Computed values

Calculations on Sr-site Na (20-fold site) in Sr-Pd-In compound Sr$_3$Pd$_7$In$_2$ (No. 166) (site fraction 1/12) with DFT (PBEsol) yield a substitution energy of 0.90 eV.

Calculations on the (100) surface plane of Nb-Mo-Al compound NbMo$_2$Al$_8$ (No. 12) (9.1 Å thick) with r²SCAN+D3(BJ)-ATM+SOC yield a density of states within about 0.2 eV of the Fermi level of 0.493 states/eV per atom.

Calculations on Mg4Hf3ZrRh4Ga4 (P-43m) with MS0 yield a volume of 16.6 Å³/atom.

With HSE06+D3(BJ), we obtain for Bi-site Sn (site 1 of 2) in InBi$_2$Sb$_3$Te$_9$ (No. 156) (site fraction 1/6) (remark: doubtful: it includes the strain energy of another functional's geometry) a substitution energy of 0.22 eV.

With DFT (PBEsol), we obtain for the Ti-Ir-Pt compound TiIrPt (No. 194) an elastic constant C33 of 497.3 GPa, an elastic constant C44 of 76.18 GPa, a Poisson's ratio (Hill average) of 0.329, a longitudinal speed of sound in a polycrystal of 4.952 km/s, a transverse speed of sound in a polycrystal of 2.500 km/s and an elastic Debye temperature of 340.7 K.

Calculations on S-site P in In$_2$CuAsS$_2$ (No. 119) (site fraction 1/10) with PET-OMAD-S (machine-learned potential) yield a substitution energy of 1.09 eV.

Calculations on the neutral Sc vacancy (site 1 of 4) in Sc$_5$In$_2$AlN$_8$ (scandium indium aluminum nitride) (No. 21) (48-atom cell, chemical potentials of the pure elements) with PET-OMat-S (machine-learned potential) yield a defect formation energy of 7.91 eV.

Calculations on Ti-site Nb (site 2 of 2) in HfZrTi$_2$N$_4$ (hafnium zirconium titanium nitride) (No. 99) (site fraction 1/8) with r²SCAN+SOC yield a substitution energy of 1.36 eV.

Calculations on Ti-site Sc (site 1 of 3) in Ti$_5$Ta$_3$C$_4$ (titanium tantalum carbide) (No. 160) (site fraction 1/20) with DFT (PBEsol) (remark: doubtful) yield a substitution energy of 0.45 eV.

Calculations on Cs2Al2P2S (C2/m) with DFT (r2SCAN) yield a mean electron mass of 0.41 m_e.

Calculations on Zr$_3$TiSe$_8$ (zirconium titanium selenide) (No. 166) with HSE06+D3(BJ) yield a calculated widest gap near the Fermi level of 0.335 eV and a calculated gap between filled and empty levels of 0.335 eV.

Calculations on Rb$_2$AcOsO$_6$ (rubidium actinium osmium oxide) (No. 225) with DFT (PBEsol) yield a density of states within about 0.4 eV of the Fermi level of 0.471 states/eV per atom.

With hybrid DFT (HSE06), we obtain for Pd-site Ca in 1T-palladium ditelluride (site fraction 1/9) a substitution energy of -0.02 eV.

With hybrid DFT (HSE06), we obtain for Pt-site Cr (next to 6 Te) in Pt$_3$VSe$_6$Te$_2$ (No. 164) (site fraction 1/9) a net spin moment of the cell of 6.601 μB and a largest spin moment on one atom of 3.170 μB.

Calculations on H substituting for N in CrNbCN (P4/mmm) (1 in 8) with hybrid DFT (HSE06) (remark: doubtful: it includes the strain energy of another functional's geometry) yield a substitution energy of 1.22 eV.

Calculations on the Ti-Mo compound Ti$_3$Mo (No. 74) with SOGGA (remark: doubtful: it includes the strain energy of another functional's geometry) yield an energy of formation of 0.00 eV/atom.